DFT results

*WO2Cl2 + *SiH3 → *WO2Cl + *SiH3Cl on Si-terminated tetragonal-phase WSi2(112) | rev-vdW-DF2 | breaking W-Cl bond distance at the TS: 2.64 Å | Cl-Si bond length in the transition state (forming bond): 2.47 Å | TS imaginary mode frequency with a frozen slab (absolute value): 166 cm⁻¹ | net adsorbate charge at the transition state from Bader analysis: -1.62 e | ZPE correction to the forward barrier: 0.00 eV